With DFT-PBEsol, we obtain for the band of the symmetric C-H stretch of CH3 bonded to O (one mode per cell) at the reacting site after the step O-HfCl3* + MeOH → O-HfCl2(OMe)* + HCl (earlier: HfCl4 binds at O-H and loses Cl as HCl) on hydroxylated (101) face of α-cristobalite SiO2 with 4.9 OH nm⁻² present as single silanols (computational cell 1.6 nm² in area) (remark: not checked against measurements; the product may have lower forms) an infrared intensity (per cell, field normal to the surface) of 3.4 km/mol. Calculations on a surface N atom (bonded to 5 Ti, and to Al of the adsorbate; 0.2 Å above the adsorbate-free surface's top heavy atom; one of 2 alike) beside the adsorbed product of the step AlMe2(OiPr) → AlMe(OiPr)* + Me* on bare TiN(100) (coverage 0.86 per nm²) with r2SCAN+rVV10 (remark: the program warned about the relaxation's electronic state; the product may have lower forms) yield a shortest bond length N-Ti of 2.23 Å, a longest bond length N-Ti of 2.26 Å and a bond length N-Al (to the adsorbate) of 1.99 Å. Calculations on a Si dangling bond (backed by one Ge, one O and one Si) with added O (charge -1; 0.3 Å into the amorphous SiO2 from the Si0.75Ge0.25/SiO2 interface at the channel's upper face; nearest its centre are O at 0.8 Å, Si at 0.8 Å and O at 2.0 Å) in a stack of HfO2/SiO2 dielectric stack on the (001) surface of Si0.75Ge0.25 constrained in plane to the Si lattice constant with PBEsol on HSE06 geometries (remark: atoms' shifts narrowly missed their lab check; one small model of the interface; the alloy is an ordered stand-in) yield an initial-state O 1s binding-energy shift caused by the defect (one atom 3.0 Å from the defect's centre) of -1.59 eV, an initial-state O 1s binding-energy shift caused by the defect (one atom 3.2 Å from the defect's centre) of -0.83 eV, an initial-state O 1s binding-energy shift caused by the defect (one atom 3.5 Å from the defect's centre) of -0.38 eV, an initial-state Si 2p binding-energy shift caused by the defect (one atom 3.6 Å from the defect's centre, the lower in value of 2 sorts there) of -0.75 eV, an initial-state Si 2p binding-energy shift caused by the defect (one atom 3.6 Å from the defect's centre, the higher in value of 2 sorts there) of -0.39 eV and an initial-state Si 2p binding-energy shift caused by the defect (one atom 3.7 Å from the defect's centre) of -0.21 eV. With DFT-r2SCAN, we obtain for an Au atom occupying a Mo lattice site (AuMo) in molybdenum hemicarbide (Mo2C) (#60) (remark: not checked against measurements) a solution energy (against bulk Au and bulk Mo) of 2.91 eV. With harmonic transition-state theory on rev-vdW-DF2, we obtain for the reaction HfH(NH2)CpCl* → HfH(NH2)Cl* + (Cp)* on Hf/N-terminated HfN(100) (remark: this method missed its lab check on barriers) a log10 of the forward rate constant in s⁻¹ (200 °C) of -6.5, a log10 of the forward rate constant in s⁻¹ (300 °C) of -3.0, a log10 of the forward rate constant in s⁻¹ (400 °C) of -0.6 and a log10 of the backward rate constant in s⁻¹ (300 °C, per site at unit coverages) of 2.4. Calculations on the reaction Si2Cl6* → SiCl2SiCl3* + Cl* on Si-terminated NbSi2(10-12) precovered with 5.2 Br per nm² (1.53 nm² cell) with RPBE//rev-vdW-DF2 (remark: the surface itself rearranges; DFT didn't follow the whole path; the reactant is unbound in this method, so this means little) yield an activation barrier from the adsorbed reactant of 1.67 eV. With transition-state theory on PBEsol, we obtain for a single palladium adatom at an A-type step, with its square microfacet, on Ti(0001) (remark: the same calculation in r2SCAN+rVV10 missed its lab check on barriers) a rate per path of hopping on the terrace (25 °C) of 2.5e+08 s⁻¹, a rate per path of hopping on the terrace (100 °C) of 1.5e+09 s⁻¹, a rate per path of hopping on the terrace (250 °C) of 1.2e+10 s⁻¹ and a rate per path of hopping on the terrace (400 °C) of 3.9e+10 s⁻¹. With rev-vdW-DF2//r2SCAN+rVV10, we obtain for the reaction 1/2 H2(g) → H(surface) on 4H-SiC(000-1):H (one H per top C atom) following adsorption of 12.2 H per square nanometre (periodic surface cell, 0.98 nm² in area) (remark: r2SCAN+rVV10 missed its lab check on metals; a rebuilt layer, which a real surface needn't reach; on the hexagonally stacked one of this polytype's two terraces) a mean reaction energy (from zero up to this coverage) of 0.11 eV and a mean reaction energy (from 8.1 per nm² up to this coverage) of 0.01 eV. With rev-vdW-DF2, we obtain for the reaction Ni(tmeda)* → Ni* + tmeda* on Si-terminated NiSi2(111) precovered with 15.6 Ni per nm² (1.15 nm² cell, tmeda: tetramethylethylenediamine) (remark: the barrier may be too high, as the path starts above the reactants' lowest state; the saddle has no imaginary mode on a rigid slab; the program warned about an electronic state) a Ni-C distance in the transition state (breaking bond) of 2.30 Å, a net Bader charge on the adsorbate in the transition state of -0.02 e and a zero-point correction to the forward barrier of -0.02 eV. With harmonic transition-state theory on optB88-vdW//rev-vdW-DF2, we obtain for the reaction Cu(acac)2* → Cu(CH3C(O)CHC(CH2)O)(acac)* + H* on Al-terminated θ-CuAl2(001) precovered with 1.6 CH3CH(CH2)CH3 per nm² (1.83 nm² cell, acac: acetylacetonate) (remark: the same calculation in rev-vdW-DF2 missed its lab check on clean surfaces' barriers; the surface itself rearranges; counts from the reactant's rearranged layer; may be too fast, as any rise to the separated fragments isn't counted) a log10 of the reaction probability per collision from the gas (300 °C, if the layer doesn't block it) of 0.0. With DFT-r2SCAN, we obtain for interstitial C near the interface of SiO2 on the polar faces of 4H-SiC (model 3) (0.9 Å into the amorphous SiO2 from interface 1, the Si face, (0001), of 4H-SiC against SiO2, bonded to 1 C + 1 H at charge +2, bonded to 1 C + 1 H + 1 Si at charge -2, Fermi level at the VBM of 4H-SiC, against graphite) (remark: one site in one model; the defect moves or rebonds away from this site; not checked against measurements) a formation energy (charge +2) of 0.60 eV, a formation energy (charge +1) of 0.59 eV, a formation energy (charge 0) of 1.15 eV, a formation energy (charge -1) of 4.08 eV and a formation energy (charge -2) of 7.38 eV. With r2SCAN+rVV10, we obtain for a Pbcn HfO2 (011) slab in vacuum (8 cation layers) (indices for (a, b, c) = (4.9, 5.7, 5.2) Å, 3 H2O(ads) per 38 Å² on each side) (remark: this method missed its lab check) a surface energy (mean of both faces, relative to the crystal and free H2O at 0 K) of -0.12 J/m2 and an energy change from the bare film (per H2O taken up, negative if favorable) of -1.723 eV. Calculations on an added Ni atom in a-La2Hf2O7 (ensemble mean over amorphous models, lowest-energy site in each) with HSE06 on r2SCAN geometries (remark: not checked against measurements; a learned potential made the glass) yield a transition level above valence band (+3/+2) of 0.97 eV, a transition level above valence band (+2/+1) of 2.72 eV and a transition level above valence band (+1/0) of 3.73 eV. With BEEF-vdW on rev-vdW-DF2 geometries, we obtain for an ordered monolayer of the carboxylic acid C9H18O2 (R-COOH → RCOO* + H*, R = octyl, H* on a surface anion) on pristine (10-10) face of AlN (3.24 molecules/nm², 1 per cell) (remark: not checked against measurements) a reaction energy per molecule (from the uncoated surface and the gas, negative if favourable) of -4.86 eV. With TASK on r2SCAN geometries, we obtain for Pmc21 MgZnO2 doped with 1.3×10^21 cm^-3 Ga on Zn sites (6.25% substitution) (periodically doped ordered alloy, neutral impurities, r2SCAN cell parameters from before doping, excluding SOC) (remark: not checked against measurements) a Fermi level above the conduction band edge (undoped host with as many electrons in jellium) of 1.032 eV. Calculations on the cleavage of the Al–N bond by aqueous OH⁻ in the AlF2(H2O)-NHAl(OH)2(H2O) cluster model of AlN (hydrolytic pathway, 1 M etchant, 3 added explicit waters) with ωB97M-V/C-PCM//B3LYP-D4 (remark: this method missed its lab check; includes the metal's uptake of water; the metal may hold too few waters; forms with a further bridge, which can be much lower, were left out) yield a Gibbs energy of the reactant complex relative to the separated reactants (25 °C) of -68.4 kJ/mol, a Gibbs energy of the transition state relative to the separated reactants (Al-N breaks, 25 °C) of -41.8 kJ/mol and a Gibbs energy of the product complex relative to the separated reactants (25 °C) of -107.5 kJ/mol. With rev-vdW-DF2, we obtain for CH3NH2/Ti5Si3(0001) with mixed Si/Ti termination (remark: the program warned about an electronic state) a zero-point energy change on adsorption of 0.08 eV, a net Bader charge on the adsorbate of 0.03 e, a work function change on adsorption (one adsorbate per 1.44 nm²) of -0.63 eV and a highest harmonic wavenumber of the adsorbate of 3401 cm-1. With DFT-r2SCAN, we obtain for indium(III) phosphide (InP) (#186) (B4 structure, tensile axis ∥ [2-1-10], uniaxial stress state) a distance between the In-P neighbours that the load stretches most (at 12.5% tensile strain) of 2.667 Å, a distance between the In-P neighbours that the load stretches most (at 15% tensile strain) of 2.694 Å, a distance between the In-P neighbours that the load stretches most (at 17.5% tensile strain) of 2.721 Å, a distance between the In-P neighbours that the load stretches most (at 20% tensile strain) of 2.749 Å, a distance between the In-P neighbours that the load stretches most (at 22.5% tensile strain) of 2.777 Å and a distance between the In-P neighbours that the load stretches most (at 25% tensile strain) of 2.804 Å. With HSE06 on r2SCAN+rVV10 geometries, we obtain for wurtzite Al0.75Sc0.25N co-doped with Mg (2.08% of cation sites) and Zr (2.08% of cation sites) (no applied stress, one quasirandom Al34Sc12ZrMgN48 supercell, lowest-energy route found for polarity inversion of 48 f.u., path unconstrained) a computed band gap (at the transition state) of 4.01 eV. Calculations on a H atom occupying an O lattice site (HO) in alpha-aluminium oxide (q = -2, S = 1/2, H displaced into an interstitial-vacancy-like configuration, defect density 1e20 cm⁻³, without electron-phonon scattering) with r2SCAN + T-matrix and Boltzmann transport (remark: this method missed its lab check on dopants that give free carriers; leaves out scattering by the defect's spin or reorientation) yield a mean phonon-defect scattering rate from the mass change alone (2 THz) of 0.020 ns⁻¹, a mean phonon-defect scattering rate from the mass change alone (3 THz) of 0.095 ns⁻¹, a mean phonon-defect scattering rate from the mass change alone (4 THz) of 0.28 ns⁻¹, a mean phonon-defect scattering rate from the mass change alone (6 THz) of 1.2 ns⁻¹, a mean phonon-defect scattering rate from the mass change alone (8 THz) of 2.5 ns⁻¹ and a mean phonon-defect scattering rate from the mass change alone (12 THz) of 12 ns⁻¹. Calculations on an O atom (bonded to 3 Ga at 1.82 to 2.19 Å) in a-Ga-Zn-O (cation ratio Ga:Zn = 5:1) (pristine, quenched model 6) with DFT-r2SCAN (remark: such values missed their lab check; a learned potential made the glass) yield a quadrupole coupling C_Q of ¹⁷O of 3.94 MHz and a field-gradient asymmetry η of 0.35. Calculations on interstitial Ta (Ta_i) in zinc-blende gallium(III) arsenide (charge +1, spin 1, about C3v symmetry, nucleus: As with 4 Ga at 2.45 to 2.59 Å and 1 Ta at 2.89 Å, 2.89 Å from the atom with the most spin, mean of 3 alike) with r2SCAN on HSE06 geometries (remark: the isotropic part lacks core polarization; in a test radical the isotropic part was over 25% off the all-electron value) yield an isotropic ⁷⁵As hyperfine coupling a of -9.09 MHz and an axial ⁷⁵As hyperfine coupling b (A∥ = a + 2b) of 8.00 MHz. Calculations on the gas-phase ligand exchange WBr5 + SiH2I2 → WBr4I + SiH2BrI with transition-state theory with Eckart tunneling on PW6B95-D3(BJ)//ωB97X-D3(BJ) (remark: not checked against measurements; strong spin-orbit coupling is left out) yield a log10 of the rate constant in cm³ molecule⁻¹ s⁻¹ (100 °C, high-pressure limit) of -22.2, a log10 of the rate constant in cm³ molecule⁻¹ s⁻¹ (200 °C, high-pressure limit) of -21.0, a log10 of the rate constant in cm³ molecule⁻¹ s⁻¹ (300 °C, high-pressure limit) of -20.2 and a log10 of the rate constant in cm³ molecule⁻¹ s⁻¹ (400 °C, high-pressure limit) of -19.6. With r2SCAN molecular dynamics, we obtain for the recoil ejection of O from the surface of initially bare cubic TaN(100), then modified (added O: 10.4 per nm²) (outward normal impulse on an outermost oxygen atom bound to the surface via 2 tantalum neighbors, recoil energy 9.677 eV, one trajectory in a 0.77 nm² simulation cell at 0 K) a gain in potential energy (at 5.14 fs) of 1.85 eV, a gain in potential energy (at 11.28 fs) of 4.99 eV, a gain in potential energy (at 19.58 fs) of 7.08 eV, a gain in potential energy (at 30.57 fs) of 7.98 eV, a gain in potential energy (at 44.23 fs) of 8.45 eV and a gain in potential energy (at 60.1 fs) of 8.68 eV.